First-principles data

1. Sn₃Ge₃S₃TeSe₂ (space group Cm): LAK (remark: doubtful: it includes the strain energy of another functional's geometry) mixing energy relative to SnGeSTe and SnGeSSe in the R3m structure -2.357 meV/atom